Computed values

With DFT (PBEsol), we obtain for substitutional cadmium on the bismuth site (CdBi) in a sheet of Bi$_2$In$_2$Sb$_2$Te$_9$ (1 of 4 replaced) a substitutional energy of 0.39 eV.
Calculations on LaScHfPt$_2$ intermetallic in I$\bar{4}$m2, no. 119 with PET-OMat-S (machine-learned potential) yield a ΔE$_f$ of -0.98 eV/atom.